- a free-standing (112) film of 4 cation layers cut from tetragonal (P42/nmc) HfO2, indexed on a 3.6 × 3.6 × 5.2 Å cell, bare: HSE06 on r2SCAN+rVV10 geometries (remark: not checked against measurements; the film left that phase as it relaxed, and what it became depends on the search; the k-mesh can miss a band edge) two-surface average ionization energy (IE) 6.37 eV, E$_{vac}$ − E$_{CBM}$ averaged over both faces 1.35 eV, theoretical energy gap (counting any surface states) 5.02 eV
- a-In–Ga–Zn–O with cation ratio In:Ga:Zn = 1:1:4, O atom (bonded to 1 Ga and 3 Zn at 1.87 to 2.16 Å), quenched structure 3, no defects: LAK on r2SCAN geometries (remark: such values missed their lab check; a learned potential made the glass; the sign means little, as η is near 1) oxygen-17 quadrupolar coupling C_Q -2.37 MHz
- a-In–Ga–Zn–O with cation ratio In:Ga:Zn = 3:2:1, Zn atom (bonded to 5 O; 3.52 Å from the defect) at an O vacancy (charge +2; the missing O was bonded to 3 In and 1 Ga; nearest metals Ga at 2.1 Å, In at 2.3 Å, In at 2.4 Å, In at 2.8 Å and Zn at 2.9 Å): r2SCAN (remark: such values missed their lab check; a learned potential made the glass; includes a lasting rearrangement of the glass) C_Q(⁶⁷Zn) 26.6 MHz, quadrupolar asymmetry parameter η$_Q$ 0.16
- α-cristobalite SiO$_2$(101) surface with a single-silanol density of 4.9 nm⁻², reaction O-Hf(C5H5)(NMe2)2* + H → O-Hf(C5H5)(NMe2)* + HNMe2 (ligand's removal by a hydrogen atom; following O-H* + HfCp(NMe2)3 → O-Hf(C5H5)(NMe2)2* + HNMe2; the grafted Hf is bonded to one O of the surface), A = 1.63 nm² per surface cell: transition-state theory on ωB97M-V//r2SCAN+rVV10 (remark: not checked against measurements) common logarithm of the barrier-crossing frequency per free site, in s⁻¹, from the gas at 1 Torr and 100 °C 5.5, common logarithm of the barrier-crossing frequency per free site, in s⁻¹, from the gas at 1 Torr and 200 °C 5.4, common logarithm of the barrier-crossing frequency per free site, in s⁻¹, from the gas at 1 Torr and 300 °C 5.3, common logarithm of the barrier-crossing frequency per free site, in s⁻¹, from the gas at 1 Torr and 400 °C 5.2